* Ge_Zn with added H near the a-Al$_{2}$O$_{3}$/a-InGaZn$_{4}$O$_{7}$ interface, 2.3 Å into the a-InGaZn$_{4}$O$_{7}$ from interface 1: DFT-r2SCAN (remark: one site in one model; one charge is only metastable; the glass itself may hold the carrier; includes a wider rearrangement of the stack; its depth differs with its charge; the same calculation in HSE06 missed its lab check) trap energy E$_{T}$ − E$_{V}$ for the +3/+2 transition, with respect to the a-InGaZn$_{4}$O$_{7}$ valence band 2.07 eV, trap energy E$_{T}$ − E$_{V}$ for the +3/+1 transition, with respect to the a-InGaZn$_{4}$O$_{7}$ valence band 1.35 eV
* dissociative electron attachment to gas-phase TiCl$_{4}$(CO) producing TiCl$_{4}$⁻ and CO: PBE0-D3(BJ)//ωB97X-D3(BJ) (remark: not checked against measurements) thermodynamic threshold (T = 0 K) -2.79 eV
* zinc-blende GaP in F-43m, interstitial F: DD-RSH-CAM (remark: a lower state may be missing; this method missed its lab check) (1+/1−) defect level above the top of the valence band 0.62 eV, (1+/1−) defect level below the bottom of the conduction band 1.69 eV
* NiAl in No. 221, cleavage along the (310) plane, interlayer spacing 0.90 Å at the cut, mixed Ni/Al termination on both faces: PBEsol on rescaled r2SCAN geometries (remark: not checked against measurements; may be of another magnetic state) relaxed work of separation W$_{sep}$ in the 1×1 surface cell (both surfaces combined) 4.78 J/m^2, rigid decohesion energy (sum over both surfaces, no relaxation) 5.03 J/m^2, critical stress σ$_{c}$ for rigid cleavage, estimated at the r²SCAN peak-stress opening 27.3 GPa